{"compound": "Cd8S6SeTe", "space_group": "R3m", "system": "neutral Te-on-Cd antisite (site 4 of 8), 48-atom cell", "method": "HSE06", "calculated maximum gap around the Fermi energy [eV]": 0.755, "calculated E_gap (HOMO-LUMO) [eV]": 0.755}
{"compound": "Ag2AuIn", "space_group": "P3m1", "system": "(11-20)-oriented surface, thickness t = 7.5 Å", "method": "PBEsol", "surface energy γ [J/m²]": 0.76}